{"compound": "S1 Sb1", "space_group": "P-3m1", "system": "(0001) slab", "method": "r²SCAN+rVV10", "work function [eV]": 5.1}